Calculated properties

We ran r2SCAN+rVV10 on MgAl3SiN5 (P21) and found that its D_calc is 3.24 g/cc, its energy relative to competing phases is 12 meV atom⁻¹ and its cohesive energy per atom is 5.75 eV atom⁻¹. When Ag3VO4 (silver vanadium oxide) (No. 15) is calculated with r2SCAN+U, the D_calc is 6.29 g/cc and the energy relative to competing phases is -47 meV atom⁻¹. We ran r2SCAN+rVV10 on Li4In7AlGe4Sb4 (No. 3) and found that its D_calc is 5.27 g/cc, its energy relative to competing phases is 26 meV atom⁻¹ and its cohesive energy per atom is 3.06 eV atom⁻¹. When the Ti-Fe-Co-Al compound TiFe3Co8Al4 (No. 221) is calculated with DFT (r2SCAN), the D_calc is 7.13 g/cc, the energy relative to competing phases is 12 meV atom⁻¹, the cohesive energy per atom is 4.86 eV atom⁻¹ and the density of states at the Fermi energy is 0.16 per eV per atom. We ran DFT (r2SCAN) on LiAgF4 (lithium silver fluoride) (No. 15) and found that its D_calc is 4.42 g/cc, its energy relative to competing phases is -47 meV atom⁻¹ and its cohesive energy per atom is 3.22 eV atom⁻¹. When Au5Pb (P6/mmm) is calculated with DFT (PBEsol), the D_calc is 16.18 g/cc, the energy relative to competing phases is 60 meV atom⁻¹ and the density of states at the Fermi energy is 0.35 per eV per atom. When Y5SnS4 (yttrium tin sulfide) (No. 87) is calculated with r2SCAN+rVV10, the D_calc is 5.04 g/cc, the energy relative to competing phases is 47 meV atom⁻¹, the cohesive energy per atom is 5.75 eV atom⁻¹ and the density of states at the Fermi energy is 0.35 per eV per atom. When the Ta-W compound TaW5 (No. 65) is calculated with DFT (r2SCAN), the D_calc is 18.81 g/cc, the energy relative to competing phases is -6 meV atom⁻¹, the cohesive energy per atom is 8.04 eV atom⁻¹ and the density of states at the Fermi energy is 0.34 per eV per atom. We ran DFT (r2SCAN) on half-Heusler ScPtSb and found that its D_calc is 9.38 g/cc, its energy relative to competing phases is -265 meV atom⁻¹ and its cohesive energy per atom is 5.39 eV atom⁻¹. We ran DFT (r2SCAN) on Fe2Al2SiTe2 (C2/m) and found that its D_calc is 5.19 g/cc, its energy relative to competing phases is 133 meV atom⁻¹, its cohesive energy per atom is 3.96 eV atom⁻¹ and its density of states at the Fermi energy is 0.31 per eV per atom. When Hf3Ti2SiO12 (I41/a) is calculated with DFT (r2SCAN), the D_calc is 7.59 g/cc, the energy relative to competing phases is 34 meV atom⁻¹ and the cohesive energy per atom is 7.23 eV atom⁻¹. When BaLa4Ti4O15 (barium lanthanum titanium oxide) (No. 158) is calculated with DFT (r2SCAN), the D_calc is 6.14 g/cc, the energy relative to competing phases is 11 meV atom⁻¹ and the cohesive energy per atom is 6.89 eV atom⁻¹. We ran r2SCAN+rVV10 on Sb2Se3 (No. 164) and found that its D_calc is 5.77 g/cc, its energy relative to competing phases is 22 meV atom⁻¹ and its cohesive energy per atom is 3.01 eV atom⁻¹. In the lab, Sb2Se3 (Pnma) shows a cohesive energy of 2.82 eV per atom (heats of formation). In the lab, Sb2Se3 (orthorhombic, Pnma) shows a density of 5.81 g/cm³ (298 K). We ran r2SCAN+U on CaCoTi2O6 (calcium cobalt titanium oxide) (No. 137) and found that its D_calc is 4.58 g/cc and its energy relative to competing phases is 14 meV atom⁻¹. When V5Ge3N (No. 193) is calculated with DFT (r2SCAN), the D_calc is 7.04 g/cc, the energy relative to competing phases is 19 meV atom⁻¹, the cohesive energy per atom is 5.03 eV atom⁻¹ and the density of states at the Fermi energy is 0.81 per eV per atom. When Fe2Ge (iron germanide) (No. 189) is calculated with DFT (r2SCAN), the D_calc is 8.17 g/cc, the energy relative to competing phases is 107 meV atom⁻¹, the cohesive energy per atom is 4.36 eV atom⁻¹ and the density of states at the Fermi energy is 0.40 per eV per atom. When LiAg3Si2O6 (P21) is calculated with r2SCAN+rVV10, the D_calc is 5.47 g/cc, the energy relative to competing phases is 41 meV atom⁻¹ and the cohesive energy per atom is 5.01 eV atom⁻¹. We ran DFT (r2SCAN) on Ta2Ge (tantalum germanide) (No. 62) and found that its D_calc is 14.26 g/cc, its energy relative to competing phases is 6 meV atom⁻¹, its cohesive energy per atom is 6.98 eV atom⁻¹ and its density of states at the Fermi energy is 0.33 per eV per atom. We ran DFT (r2SCAN) on Cu4SiAsSe4 (No. 82) and found that its D_calc is 5.50 g/cc, its energy relative to competing phases is 87 meV atom⁻¹, its cohesive energy per atom is 3.53 eV atom⁻¹ and its density of states at the Fermi energy is 0.59 per eV per atom. We ran DFT (r2SCAN) on the Hf-Ta-Mo compound HfTaMo2 (No. 225) and found that its D_calc is 13.24 g/cc, its energy relative to competing phases is 95 meV atom⁻¹, its cohesive energy per atom is 6.46 eV atom⁻¹ and its density of states at the Fermi energy is 1.14 per eV per atom. We ran r2SCAN+rVV10 on Tl4PdI6 (thallium palladium iodide) (No. 128) and found that its D_calc is 6.97 g/cc, its energy relative to competing phases is 54 meV atom⁻¹ and its cohesive energy per atom is 2.57 eV atom⁻¹. When the Mg-Cu-In compound Mg2CuIn (No. 123) is calculated with DFT (PBEsol), the D_calc is 5.03 g/cc, the energy relative to competing phases is 39 meV atom⁻¹ and the density of states at the Fermi energy is 0.34 per eV per atom. When Ti6NbCN6 (No. 160) is calculated with DFT (r2SCAN), the D_calc is 5.79 g/cc, the energy relative to competing phases is 25 meV atom⁻¹, the cohesive energy per atom is 6.79 eV atom⁻¹ and the density of states at the Fermi energy is 0.43 per eV per atom. When K4Ag2InAlAs4 (I222) is calculated with r2SCAN+rVV10, the D_calc is 4.38 g/cc, the energy relative to competing phases is 27 meV atom⁻¹ and the cohesive energy per atom is 2.91 eV atom⁻¹. When Ba3GeO (No. 221) is calculated with r2SCAN+rVV10, the D_calc is 5.44 g/cc, the energy relative to competing phases is 35 meV atom⁻¹, the cohesive energy per atom is 4.23 eV atom⁻¹ and the density of states at the Fermi energy is 0.02 per eV per atom. We ran DFT (r2SCAN) on Ag2Sn2Si3P6 (No. 121) and found that its D_calc is 4.40 g/cc, its energy relative to competing phases is 11 meV atom⁻¹ and its cohesive energy per atom is 3.73 eV atom⁻¹. We ran r2SCAN+rVV10 on CdPb2O (cadmium lead oxide) (No. 139) and found that its D_calc is 10.45 g/cc, its energy relative to competing phases is 48 meV atom⁻¹, its cohesive energy per atom is 3.21 eV atom⁻¹ and its density of states at the Fermi energy is 0.27 per eV per atom. We ran r2SCAN+rVV10 on Li3Ta2NbIr3Ga3 (No. 156) and found that its D_calc is 12.28 g/cc, its energy relative to competing phases is 0 meV atom⁻¹ and its cohesive energy per atom is 5.66 eV atom⁻¹. When BeGaAlO4 (Pnma) is calculated with DFT (r2SCAN), the D_calc is 4.70 g/cc, the energy relative to competing phases is -11 meV atom⁻¹ and the cohesive energy per atom is 5.88 eV atom⁻¹. When Hg2SbAs (No. 29) is calculated with r2SCAN+rVV10, the D_calc is 9.27 g/cc, the cohesive energy per atom is 1.79 eV atom⁻¹ and the density of states at the Fermi energy is 0.037 per eV per atom. We ran DFT (r2SCAN) on the Sc-Fe-Ru-Rh compound Sc4FeRu4Rh (No. 83) and found that its D_calc is 7.88 g/cc, its energy relative to competing phases is 41 meV atom⁻¹, its cohesive energy per atom is 5.68 eV atom⁻¹ and its density of states at the Fermi energy is 0.50 per eV per atom. When ZnSb2 (zinc antimonide) (No. 96) is calculated with r2SCAN+rVV10, the D_calc is 6.37 g/cc, the energy relative to competing phases is 73 meV atom⁻¹ and the cohesive energy per atom is 2.41 eV atom⁻¹.